First-principles data

crystal	space group	experiment	theory	remark	formation enthalpy [eV atom⁻¹]
TaMoSTe3	P3m1	-	rVV10	-	-0.32
hexagonal tungsten mononitride	No. 187	formation enthalpy -24.5 kJ/mol (δ, WC-type, 298 K)	PBE	-	-0.09
TaVN₂	No. 187	-	MS2	doubtful: it includes the strain energy of another functional's geometry	-1.15
Fe2Pt3Ni3	P-4m2	-	AM05	doubtful: it includes the strain energy of another functional's geometry	-0.16
Sr₂ZrRuO₆	No. 127	-	MACE-MPA-0 (machine-learned potential)	-	-2.66
BaSrZrTiO6	I-4	-	PBEsol	-	-3.31
Pt₂SSe₃	No. 2	-	SevenNet-0 (machine-learned potential)	doubtful: it includes the strain energy of another functional's geometry	-0.34
SiGe	P-3m1	-	SCAN	-	0.03
Cd₅ZnSe₆	No. 146	-	PET-MAD-S 1.6 (machine-learned potential)	-	-0.78
BaMnSb₂	No. 139	-	PBEsol	-	-0.53
Co₂Pt₅RuSi₈	No. 8	-	MACE-MPA-0 (machine-learned potential)	-	-0.65
In₂SbAs	No. 25	-	PBEsol	doubtful: it includes the strain energy of another functional's geometry	-0.11
Ru₄CSi₃	No. 146	-	PBE	doubtful: it includes the strain energy of another functional's geometry	-0.18
InAl₅N₆	No. 155	-	LDA	-	-1.47
hexagonal nickel sulphide	-	formation enthalpy -92.8 kJ/mol (NiAs type, 298 K)	r²SCAN+rVV10	-	-0.44
Ba₂ZnB₆O₁₂	No. 148	-	PBE	-	-2.51